compound & symmetry & system & theory & result \\
\hline
CaPb2SnTe4 & P2/m & +2.4% uniaxial strain along [001] & HSE & lattice constant a 7.833 Å; lattice constant b 4.537 Å; lattice constant c 8.103 Å; density 6.629 g/cm³; mean distance to the nearest neighbour 3.213 Å; shortest distance from Pb to its first shell of neighbours 3.264 Å \\
TaNbCuNi intermetallic & P4mm, No. 99 & - & PET-OMat-S (machine-learned potential) & elastic constant C11 178.7 GPa; elastic constant C12 203.8 GPa; elastic constant C13 152.2 GPa; elastic constant C33 231.4 GPa; elastic constant C44 67.43 GPa \\